Within DFT-LDA, Y2Sc4InN7 in Cm (-1.5% uniaxial strain along [100]) is found to have a reciprocal of the direction-averaged inverse hole effective mass of 0.507 m₀, a strain-induced change in total energy of 2.829 meV atom⁻¹ and a uniaxial tensile stress (negative in compression) of -4.995 GPa.